Computed values

Ge(111) surface with each topmost Ge atom bonded to one H atom, etch step Cl2(g) → Cl (on a further Ge) + Cl (on a further Ge), with the surface's Ge-Ge and Ge-Ge parted, and Ge-H formed (the first reaction of Cl2 near the Ge-Ge back bond of (*Ge)2GeCl2; once the site has reacted with 1 HCl), supercell cross-section 1.25 nm² / RPBE//r2SCAN+rVV10 (remark: not checked against measurements) / adsorption energy before reaction (negative if bound) 0.20 eV / reaction energy (from the separated reactants to the product) -0.41 eV
H-terminated 4H-SiC(000-1), one H per top C atom, etch step (*Si)3CH + O(g) → (*Si)3C• + OH(g) (O• taking H), 0.98 nm^2 surface supercell / RPBE//r2SCAN+rVV10 (remark: not checked against measurements; on the hexagonally stacked one of this polytype's two terraces) / reaction energy (from the separated reactants to the separated products) -0.37 eV
Mo(PhMe) adsorbed on Mo(110) precovered with 9.1 O per nm², cell cross-section 1.75 nm^2 / RPBE//rev-vdW-DF2 (remark: the same calculation in rev-vdW-DF2 missed its lab check on clean surfaces) / formation energy (against Mo(s), CH4(g) and H2(g)) 8.22 eV
MoS2, struck S lattice atom, 2H polytype, 3 Mo bonds, 150-atom cell, 0 K, lattice relaxed with r2SCAN+rVV10, recoil direction [0.7 0.3 -1 0.48], 31° from a bond, straight path passing 0.8 Å from the S atom 4.4 Å ahead, single trajectory, initial kinetic energy 51.4 eV / r2SCAN molecular dynamics / distance of the struck atom from its site (at 3.88 fs) 0.67 Å / distance of the struck atom from its site (at 5.25 fs) 0.89 Å / distance of the struck atom from its site (at 8.29 fs) 1.33 Å / distance of the struck atom from its site (at 11.81 fs) 1.75 Å / distance of the struck atom from its site (at 17.3 fs) 2.38 Å / distance of the struck atom from its site (at 26.81 fs) 3.36 Å
O diffusion along the coincidence interface of Ir(111) with O-terminated α-quartz SiO2(0001), 13:4 coincidence cell, rotation angle 13.9°, SiO2 strained by -0.4% and -0.4% / RPBE (remark: the same calculation in r2SCAN missed its lab check; an idealized interface; metastable, as the host can rebuild around the defect; may depend on the cell's width) / migration barrier of the interstitial O (along [-101]) 1.04 eV / migration barrier of the interstitial O (along [1-21]) 1.04 eV
amorphous oxide with a metal composition of In:Ga:Zn = 3:1:1, In atom (bonded to 5 O; 3.48 Å from the defect) at an O vacancy (charge 0; the missing O was bonded to 1 In and 2 Ga; nearest metals In at 1.5 Å, Ga at 1.6 Å, Ga at 2.4 Å, Zn at 2.7 Å and In at 3.4 Å) / r2SCAN meta-GGA (remark: not checked against measurements; a learned potential made the glass; with the core hole its sign may differ) / initial-state In 1s binding-energy shift (relative to its element's mean in the defect-free film) 0.41 eV / initial-state In 1s binding-energy shift (relative to the same atom without the defect) -0.04 eV
aqueous-phase scission of the germanium–silicon bond in Ge(SiH3)(OH)2-SiH3 (a molecular model for SiGe) by HF, 1 M etchant, +2 explicit H2O, direct reaction, no adduct formed / PBE0-D3(BJ)/SMD//B3LYP-D4 (remark: this method missed its lab check) / Gibbs energy of the reactant complex relative to the separated reactants (25 °C) 16.4 kJ/mol / Gibbs energy of the first transition state relative to the separated reactants (Ge-F forms, Ge-Si breaks and 2 H transfers, 25 °C) 157.2 kJ/mol / Gibbs energy of the intermediate relative to the separated reactants (with the bond broken and a new group on the center, 25 °C) 142.2 kJ/mol / Gibbs energy of the second transition state relative to the separated reactants (2 H transfers, 25 °C) 141.3 kJ/mol / Gibbs energy of the product complex relative to the separated reactants (25 °C) -5.3 kJ/mol
Si-doped polar orthorhombic Hf0.75Zr0.25O2 (Pca2₁) with Si on 6.25% of cation sites, stress-free, Hf23Zr7Si2O64 SQS supercell, one configuration / r2SCAN meta-GGA / mean static permittivity (at fixed strain) 25.8 / static permittivity along the long axis a (at fixed strain) 19.2 / static permittivity along b (at fixed strain) 28.4 / static permittivity along the polar axis c (at fixed strain) 29.9